Simulation summary

Pb₅CdS₃Se₃ (Pmm2), sulfur-site iodine (site 1 of 3), sublattice concentration 1/6 by MACE-MPA-0 (machine-learned potential) => energy of substitution 0.19 eV
IrCo5 (P-62m), Mn substituting for Co (next to 9 Co and 3 Ir), 1 in 30 by PET-OMat-S (machine-learned potential) => energy of substitution 0.08 eV
Ca₃Mg₂Al₇ (C2/m), aluminum-site mercury (6-fold site), sublattice concentration 1/21 by OFR2 (remark: doubtful: it includes the strain energy of another functional's geometry) => energy of substitution -0.02 eV
KGaSb₄ (Pnma), gallium-site silicon, sublattice concentration 1/8 by SOGGA (remark: doubtful: it includes the strain energy of another functional's geometry) => energy of substitution 0.50 eV
ScIn₂N₃ (Cc), indium-site magnesium (site 2 of 2), sublattice concentration 1/12 by PBEsol => energy of substitution 0.17 eV
RuWO₅ (Amm2), oxygen-site sulfur (next to 2 Ru and 1 W), sublattice concentration 1/20 by r2SCAN (remark: doubtful: two programs disagree under PBEsol) => energy of substitution 2.75 eV
RuO₂ (Pa-3), ruthenium-site tungsten, sublattice concentration 1/8 by PBEsol => energy of substitution -2.48 eV
BiGaTeO₆ (P312), gallium-site aluminum, sublattice concentration 1/6 by LDA (remark: doubtful: it includes the strain energy of another functional's geometry) => energy of substitution -3.11 eV
Ti₃AlC (R-3m), titanium-site cadmium, sublattice concentration 1/21 by r2SCAN+SOC (remark: doubtful: it includes the strain energy of another functional's geometry) => energy of substitution 2.79 eV
Ruddlesden–Popper Sr₃V₂O₇ (I4/mmm), strontium-site scandium (9-fold site), sublattice concentration 1/12 by r2SCAN (remark: doubtful) => energy of substitution -0.88 eV
Rb₂AgBr₃ (Pnma), silver-site platinum, sublattice concentration 1/8 by r2SCAN => energy of substitution 2.61 eV
Pd6CuAs (C2/m), Au substituting for Cu, 1 in 4 by PBEsol => energy of substitution 0.92 eV